Calculated properties

Cu6IrRh in P-6m2, at 8 gigapascals | PBEsol | volumetric change: -3.612 %